First-principles data

crystal; case; method; remark; forward barrier height [eV]; reverse energy barrier [eV]; E_FS − E_IS [eV]
interfacial Si dangling bond (O₂Si back-bonds) at the Si(001)/SiO2 interface, structural model 2; 0.9 Å into the amorphous SiO2 from interface 1, total charge 0, reaction: Si-Cl + H2O → Si-OH + HCl; RPBE; "one path at one site in one model; not checked against measurements"; 1.56; 1.70; -0.14